DFT results

1. unsupported (-101) nanosheet comprising 8 cationic layers of m-Hf0.5Zr0.5O2 (P21/c), Hf planes alternating with Zr planes, NH3 coverage: 1 per 35 Å² cell on each face: r²SCAN+rVV10 (remark: not checked against measurements) σ_surf along the 5.21 Å cell vector (tension-positive convention) -1.78 N/m, surface stress perpendicular to the 5.21 Å cell edge (tensile positive) 4.19 N/m